{"compound": "TiPt9Cu2", "space_group": "P4/mmm", "method": "MS-B86bl", "electronic DOS in a window of about ±0.4 eV centered on the Fermi energy [states/eV per atom]": 0.870}
{"compound": "PtCuZn3", "space_group": "C2/c", "system": "(001) surface, 6.5 Å film", "method": "GGA-PBEsol", "work function Φ [eV]": 4.7}
{"compound": "CaAgCuSi2", "system": "(100) film, about 8 Å thick, with Cd for the outermost Ag", "method": "r²SCAN", "work function Φ [eV]": 4.0}
{"compound": "tetragonal Al2CO", "space_group": "#122", "method": "SevenNet-l3i5+D3(BJ) (machine-learned potential)", "lowest optical phonon frequency at Γ (imaginary shown as negative) [cm⁻¹]": 255.0}
{"compound": "cubic PdSe2", "method": "HSE", "computed energy of the lowest unoccupied state relative to the highest occupied state [eV]": 0.000}
{"compound": "monoclinic MgCu2In2S5", "space_group": "#8", "method": "GGA-PBEsol", "cell volume per atom [Å^3/atom]": 21}
{"compound": "monoclinic ScTeSe4", "space_group": "#12", "system": "two-dimensional crystal, 3-layer slab", "method": "r2SCAN+D3(BJ)", "computed energy band gap [eV]": 0.0}
{"compound": "tetragonal AgCu4(110) slab", "space_group": "#123", "system": "7.6-Å-thick slab", "method": "r2SCAN+SOC", "computed energy band gap [eV]": 0.0}
{"compound": "Ni3Sn2Sb2", "space_group": "Cm", "system": "(010) surface, 4.0 Å film", "method": "r2SCAN+rVV10", "work function Φ [eV]": 4.6}
{"compound": "tetragonal Cs2TeCl4Br2", "space_group": "#139", "method": "GW (G0W0 from r2SCAN)", "computed smallest direct gap [eV]": 4.401}
{"compound": "hexagonal Be2Hf(11-20) slab", "space_group": "#191", "system": "5.6-Å-thick slab", "method": "DFT-LDA", "work function Φ [eV]": 4.5}
{"compound": "monoclinic CuAgSiSSe2", "space_group": "#4", "method": "HSE", "computed energy band gap [eV]": 1.9}
{"compound": "orthorhombic CrAlSe3", "space_group": "#36", "system": "two-dimensional crystal, number of layers: 1", "method": "r²SCAN", "remark": "doubtful: it includes the strain energy of another functional's geometry", "enthalpy of formation [eV per atom]": -0.9}
{"compound": "rhombohedral Ir4Ni(10-11) slab", "space_group": "#166", "system": "9.3-Å-thick slab", "method": "PET-OMat-S (machine-learned potential)", "specific surface energy [J/m²]": 2.7}
{"compound": "In3Al3P4Sb2", "space_group": "P1", "system": "neutral P vacancy (site 3 of 4), 48-atom cell, from the pure elements", "method": "r²SCAN", "remark": "doubtful", "energy of formation [eV]": 3.3}
{"compound": "monoclinic Ga3Al3SbP2As3", "space_group": "#8", "method": "evGW0@PBEsol", "computed energy band gap [eV]": 1.6}